Computed values

crystal; space group; system; functional; remark; surface energy [J/m²]
As1 C2 Si1 Ti4; P-6m2; (11-20) face, film 6.2 angstroms in thickness; LDA; doubtful: it includes the strain energy of another functional's geometry; 2.60